cubic FeCo6Cu (Fm-3m) was studied in DFT-r2SCAN, where its maximum magnetic moment on an individual atom equals 2.91 Bohr magnetons, its saturation magnetization equals 1.82 T, its absolute value of the spin polarization at EF equals 62 % and its energy gain of the FM state over the most stable alternative spin configuration equals 131 meV per magnetic atom.

Within DFT-r2SCAN, monoclinic Mn2Al3Ge (P2_1) is found to have a maximum magnetic moment on an individual atom of 2.92 Bohr magnetons, a saturation magnetization of 0.00 T, an absolute value of the spin polarization at EF of 0.00 % and an energy gain of the FM state over the most stable alternative spin configuration of -106.4 meV per magnetic atom.